Simulation summary

Formula; System; Functional; Calculated smallest direct gap [eV]; lab value
γ-copper(I) iodide; at 2 GPa; HSE06; 2.775; CuI (γ, F-43m) at ambient pressure: band gap = 3.1 eV (direct)